Calculated properties

formula; system; functional; length of lattice vector a [Å]; mean dopant–neighbour distance over the 12 closest atoms [Å]; relative change in volume per atom [%]
face-centered cubic gold; substitutional platinum atom, 1 in 27; PBEsol; 4.073; 2.868; -0.493